Computed values

According to BEEF-vdW on rev-vdW-DF2 geometries, an ordered monolayer of the carboxylic acid C5H10O2 (R-COOH → RCOO* + ½ H2, R = butyl) on bare Ag(111) surface (4.63 molecules per nm², 1 per cell) (remark: this kind of calculation missed its lab check; such changes were mostly too negative) has a change in work function on coating of -0.25 eV.

According to RPBE, W_4/F-TiN(111) (full F layer on the next N sites) (lowest form found, unreacted with the surface) (remark: the same calculation in r2SCAN+rVV10 missed its lab check; a larger cell may hold a lower, longer shape; rests on an intact structure that is metastable against reacting with the surface; a lower structure may have been missed; an idealized termination) has a binding energy per atom against isolated adatoms (positive if bound) of 3.59 eV, an energy to detach one atom as an isolated adatom of 5.05 eV, an energy per atom relative to the bulk metal of 4.03 eV, a binding energy per atom against free atoms (positive if bound) of 3.62 eV and an energy to split into adsorbed clusters of 2 and 2 atoms of 5.53 eV.